Computed values

We ran a mean-field microkinetic model on rev-vdW-DF2 (worse than guessing on published processes) on thermal ALD of Ni on Ni(111) from Ni(CH2CHCH2)Cp, then HI, then H2 (doses: 10 Pa for 2 s then 100 Pa for 10 s then 100 Pa for 10 s, with 5 s purges) (remark: this model missed its lab check; the model has no sink for the precursor's carbon, so any that stays limits growth; by-products leave only because the model's crowding weakens their binding; self-limited growth) and found that its net Ni growth per cycle (300 °C) is 2.0 atoms/nm².
We ran a mean-field microkinetic model on RPBE//rev-vdW-DF2 (worse than guessing on published processes) on Ni(iPr-amd)2/Si₃H₈ thermal ALD of NiSi on Ni/Si-terminated NiSi(111) (doses: 10 Pa for 2 s then 100 Pa for 10 s, with 5 s purges, iPr-amd: N,N'-diisopropylacetamidinate) (remark: this model missed its lab check; growth from the precursor alone may be false; the precursor already loosens a ligand as it lands; the model has no sink for the precursor's carbon, so any that stays limits growth; no growth of NiSi; that may be false, as this functional puts deposition too far uphill) and found that its net Ni growth per cycle (200 °C) is 0.00 atoms/nm² and its net Si growth per cycle (200 °C) is 0.00 atoms/nm².
When Si-terminated NiSi₂(111) under thermal ALD of NiSi₂ with Ni(EtCp)2 and SiH₂Cl₂ pulses in that sequence (doses: 10 Pa for 2 s then 100 Pa for 10 s, with 5 s purges) is calculated with a mean-field microkinetic model on r2SCAN+rVV10//rev-vdW-DF2 (worse than guessing on published processes) (remark: this model missed its lab check; growth from the precursor alone may be false; the model has no sink for the precursor's carbon, so any that stays limits growth; saturation is unsure, as dense layers rebuild the surface; unlimited, CVD-like growth from an endless supply of gas, off the film's composition, with solid C favoured), the net Ni growth per cycle (300 °C) is 1.1 atoms/nm², the net Si growth per cycle (300 °C) is 0.029 atoms/nm², the net Ni growth per cycle (400 °C) is 21 atoms/nm² and the net Si growth per cycle (400 °C) is 0.62 atoms/nm².